First-principles data

When the trigonal CaMg₂Sb₂(0001)/stannite Ag₂ZnSnS₄(001) heterojunction is calculated with r2SCAN+rVV10 with HSE06 band edges, the hole barrier from CaMg₂Sb₂ into Ag₂ZnSnS₄ is 1.41 eV and the electron barrier from Ag₂ZnSnS₄ into CaMg₂Sb₂ is 1.26 eV.
We ran DFT-r2SCAN on the crystalline Hf₃MoN₄/amorphous HfO₂ interface, with 4.5 O/nm² at the interface (remark: a learned potential made the glass) and found that its vacuum work function of the separated metal slab is 5.433 eV.